First-principles data

| compound | space group | system | method | remark | result |
|---|---|---|---|---|---|
| SnGe3 | Imm2 | (110) surface, 11.9 Å film, hydrogen-capped | HSE03+SOC | doubtful: this k-mesh is coarse for a metal | E_vac − E_CBM 3.67 eV |
| Ta2Nb2CN | #156 | (11-20) facet, 9.3 Å thick film | HSE06 hybrid DFT | - | calculated energy gap 0.00 eV |
| CdCo2F6 | #162 | (11-20) facet, 10.3 Å thick film | r2SCAN meta-GGA | - | IP 6.14 eV |
| TiSn2PtSe8 | P2/m | neutral Pt-on-Se antisite (next to 2 Sn and 1 Ti), 24-atom cell | HSE06 hybrid DFT | - | density of states within about 0.4 eV of the Fermi energy 0.054 states/eV per atom |
| Al6BAs7 | #160 | Be substitutional on B, substituted fraction x = 1/4 | HSE06 hybrid DFT | doubtful: it includes the strain energy of another functional's geometry | substitution energy E_sub -0.99 eV |
| In5GaAl2As8 | Amm2 | - | DD-PBE0 | - | calculated energy gap 0.69 eV |
| Zn3In2Ge3N8 | Pm | As substituting for N (site 2 of 8), 1 in 16 | GW (G0W0@r²SCAN) | - | calculated largest energy gap near the Fermi level 1.065 eV; calculated occupied-unoccupied gap 1.065 eV |
| Al5N3O3 | #25 | S substitutional on O (2-fold site), substituted fraction x = 1/12 | r2SCAN meta-GGA | - | substitution energy E_sub 3.31 eV |
| UNi2P2 | #139 | (100) facet, 3.7 Å thick film | r2SCAN meta-GGA | - | density of states within about 0.2 eV of the Fermi energy 0.911 states/eV per atom; electron spin polarization in an energy window around EF 46.47 %; highest spin magnetic moment among all atomic sites 2.631 μB |
| CaLaSe2 | #141 | P substitutional on Se, substituted fraction x = 1/16 | optPBE-vdW | - | density of states within about 0.4 eV of the Fermi energy 0.424 states/eV per atom |
| Y3Pt2PdIn2Sn | #38 | (010) facet, 13.3 Å thick film | r2SCAN meta-GGA | - | surface energy per unit area 1.52 J/m2 |
| Au2AgZn | #123 | - | PET-OMat-S (machine-learned potential) | - | modulus of rigidity (Hill average) 22.80 GPa; Hill-averaged Young's modulus 64.01 GPa; single-crystal elastic constant C11 130.1 GPa; single-crystal elastic constant C12 101.3 GPa; single-crystal elastic constant C13 103.3 GPa; single-crystal elastic constant C33 121.7 GPa |
| NaHgF3 | #161 | (11-20) facet, 5.9 Å thick film | DFT (PBEsol) | - | E_vac − E_CBM 4.76 eV |
| Hf2Ti2SnS10 | #12 | two-dimensional structure, thickness 1 layer | r²SCAN+rVV10+SOC | - | IP 6.60 eV |
| HfTi2SiO8 | #35 | Fe substitutional on Ti (site 2 of 2), substituted fraction x = 1/4 | DFT (PBEsol) | - | substitution energy E_sub 6.06 eV |
| Nb8AsP7 | #38 | Se substitutional on P (site 4 of 5), substituted fraction x = 1/14 | DFT (PBEsol) | - | density of states within about 0.4 eV of the Fermi energy 0.284 states/eV per atom |
| LaPd2O4 | #88 | neutral La-on-Pd antisite, 28-atom supercell, elemental reference states | DFT (PBEsol) | - | formation enthalpy -5.73 eV |
| IrCo2Pt | #129 | - | HSE06 hybrid DFT | - | calculated energy gap 0.00 eV |
| tetragonal SrTiO3 | I4/mcm | Sc substituting for Sr, 1 in 8 | DFT (PBEsol) | doubtful | total spin magnetic moment of the cell 0.141 μB; highest spin magnetic moment among all atomic sites 0.013 μB |
| Pb3CdSSe3 | #8 | (010) facet, 4.2 Å thick film | HSE06 hybrid DFT | - | IP 5.34 eV |
| Mg2Pd4In3 | #164 | Au substitutional on Pd (14-fold site), substituted fraction x = 1/16 | r²SCAN+rVV10 | - | density of states within about 0.4 eV of the Fermi energy 0.319 states/eV per atom |
| SnGe3O8 | C2 | B substituting for Ge (site 2 of 2), 1 in 6 | r²SCAN+D3(BJ)-ATM | - | total spin magnetic moment of the cell 1 μB; highest spin magnetic moment among all atomic sites 0.359 μB |
| Mg2Zn3Al2 | #12 | (110) facet, 11.1 Å thick film | r2SCAN meta-GGA | - | work function Φ 3.64 eV |
| SrPtAs | #109 | - | HSE06 hybrid DFT | - | density of states within about 0.4 eV of the Fermi energy 0.329 states/eV per atom |